K3CmO3 (#74) by DFT-r2SCAN -> hole mass (along a) 3.4 m_e, hole mass (along b) 16 m_e
C12H11BrO4 (#2) by r2SCAN+rVV10 -> hole mass (at 7° from a) 1.9 m_e, hole mass (at 11° from the normal to the ab plane) 12 m_e, hole mass (at 6° from the normal to the ac plane) 27 m_e
BaCaS2 (P63/mmc) by r2SCAN+rVV10 -> hole mass (in the ab plane) 1.2 m_e, hole mass (along c) 0.30 m_e
PbMgMnCl6 (#163) by r2SCAN+U+rVV10 -> hole mass (in the ab plane) 2.0 m_e, hole mass (along c) 4.5 m_e